| Crystal | Space group | Method | Lattice constant a [Å] | Lattice constant b [Å] | Lattice constant c [Å] |
|---|---|---|---|---|---|
| Al2CuPd2Y3Mg | Amm2 | r2SCAN meta-GGA | 3.981 | 12.46 | 7.318 |
| Sn2Mn2Cu | P2/c | r2SCAN meta-GGA | 4.334 | 7.607 | 5.389 |